Computed values

compound; symmetry; system; method; remark; workfunction [eV]
Ta5Mo2; R-3m; (0001) surface, 19.5 Å film; TM; -; 3.71
monoclinic Mg7In2Ga2(100) surface; C2/m, #12; 3.4 Å thick film; HSE; -; 3.50
Pt3Al2; P63/mmc; (0001) surface, 13.0 Å film; HSE; -; 4.85
Sr6Sb3O2; -; (101) surface slab, about 15 Å thick, orientation given in the ordered crystal's axes, with nitrogen in place of the outermost oxygen; vdW-DF2; doubtful; 2.93
tetragonal Fe3Co2Ni3(110) surface; P4mm, #99; 8.6 Å thick film; r²SCAN; -; 4.46
orthorhombic HfPt3Pd4(100) surface; Immm, #71; 9.8 Å thick film; r²SCAN; -; 4.92
rhombohedral MnS2; R-3m, #166; freestanding sheet, 2-layer-thick film; LDA; -; 5.87
W2Mo5; I4/mmm; (001) surface, 11.0 Å film; r2SCAN+SOC; -; 3.82
orthorhombic TiTaPtAl3(010) surface; Amm2, #38; 11.6 Å thick film; HISS; -; 4.27
rhombohedral Ir3Co4(11-20) surface; R-3m, #166; 3.9 Å thick film; GGA-PBEsol; -; 4.72
tetragonal YCo2Si2(100) surface; I4/mmm, #139; 7.7 Å thick film; GGA-PBEsol; -; 4.30
tetragonal Ca4PtAu(101) surface; P4/mmm, #123; 8.1 Å thick film; GGA-PBEsol; -; 2.79